Within r2SCAN+rVV10, an indium dopant on a cadmium site (site 1 of 2) in Cd2 Mg1 O6 Sn3 (No. 1) (1 in 4) (remark: doubtful: it includes the strain energy of another functional's geometry) is found to have a substitution energy of 0.66 eV.

Within r2SCAN, a calcium dopant on a strontium site in Ba1 O6 Sc2 Sr2 (No. 139) (1 in 6) is found to have a substitution energy of 0.26 eV.